Calculated properties

One NH3 molecule in low-density SiO2 glass (bottleneck of one cell, ring = 9 Si + 9 O, d(bottleneck center–nearest atom) = 2.26 Å in the unperturbed host, guest–host d_min = 2.16 Å for H···O) was studied in r2SCAN+rVV10 (remark: the glass is a bond-switching model; a lower path may be missing), where its length of the activated jump equals 3.6 Å, its maximum net displacement of a glass atom in the jump over the barrier equals 0.5 Å, its activation energy for that single hop out of the shallower well (coarser computational settings) equals 0.57 eV and its hopping barrier for that one jump from its deeper minimum, using coarser settings equals 0.70 eV.
Within r2SCAN+rVV10, one HCl molecule in organosilicate glass (SiCOH) in porous form (methyl:Si = 2:3, cell formula Si27C18O45H54) (at the limiting aperture of a single model cell, centered 2.63 Å from the closest atom of the undeformed glass, with a nearest contact of 2.56 Å from diffusant H to network O) (remark: the glass is a bond-switching model; a lower path may be missing) is found to have a length of the activated jump of 1.5 Å, a maximum net displacement of a glass atom in the jump over the barrier of 0.7 Å, an activation energy for that single hop out of the shallower well (coarser computational settings) of 0.15 eV and a hopping barrier for that one jump from its deeper minimum, using coarser settings of 0.16 eV.